Computed values

RuCs2O2Cl4 [I4/mmm], (100) face, 3.6-Å-thick slab by hybrid DFT (HSE06) → mean nearest-neighbor separation 2.389 Å, distance between the top and bottom atomic planes of the slab 3.397 Å, minimum nearest-neighbour distance 1.694 Å
VB3 (vanadium boride) [C2/m], (001) face, 16.5-Å-thick slab by DFT (r2SCAN) → mean nearest-neighbor separation 1.838 Å, distance between the top and bottom atomic planes of the slab 14.85 Å, minimum nearest-neighbour distance 1.702 Å